[rVV10] ReMo2WSe8 [Pm], 2D slab, 2-layer stack: energy of cleavage = 0.52 J/m2